DFT results

With a search for hops corrected in HSE06 (with a learned potential, which alone relaxed some or all structures), we obtain for Zn2Ni11O13 (Immm) (remark: here with no correction for the supercell's size) an Em(V_O) along the lowest-barrier path (HSE06) of 2.06 eV.

With a search for hops corrected in HSE06 (with a learned potential, which alone relaxed some or all structures), we obtain for monoclinic Lu2O3 (remark: here with no correction for the supercell's size) an Em(V_O) along the lowest-barrier path (HSE06) of 0.65 eV.

Calculations on Ti3Sn2O10 (Cmm2) with a search for hops corrected in HSE06 (with a learned potential, which alone relaxed some or all structures) yield an Em(V_O) along the lowest-barrier path (HSE06) of 1.19 eV.

With a search for hops corrected in HSE06 (with a learned potential, which alone relaxed some or all structures), we obtain for orthorhombic GdMnO3 (ion: O, by: vacancy, directions: 1) an Em(V_O) along the lowest-barrier path (HSE06) of 0.89 eV.

With a search for hops corrected in HSE06 (with a learned potential, which alone relaxed some or all structures), we obtain for orthorhombic BaLu2O4 (Pnma) (remark: here with no correction for the supercell's size) an Em(V_O) along the lowest-barrier path (HSE06) of 0.56 eV.

With HSE06 (on a learned potential's structures, which DFT didn't relax again where its forces were small, with any size correction from that potential's own relaxations, and in HSE06's lattice), we obtain for ilmenite-type ZnTiO3 (R-3) (remark: here with no correction for the supercell's size) an Em(V_O) along the lowest-barrier path (HSE06) of 0.73 eV.

With HSE06 (on a learned potential's structures, which DFT didn't relax again where its forces were small, with any size correction from that potential's own relaxations, and in HSE06's lattice), we obtain for cubic SrCu3Sn4O12 (Im-3) (remark: here with no correction for the supercell's size) an Em(V_O) along the lowest-barrier path (HSE06) of 0.95 eV.

With HSE06 (on a learned potential's structures, which DFT didn't relax again where its forces were small, with any size correction from that potential's own relaxations, and in HSE06's lattice), we obtain for perovskite NdLuO3 (remark: here with no correction for the supercell's size) an Em(V_O) along the lowest-barrier path (HSE06) of 0.47 eV.